{"formula": "Cd2MgS3", "sg": "#36", "xc": "r²SCANh", "theoretical band gap [eV]": 3.0}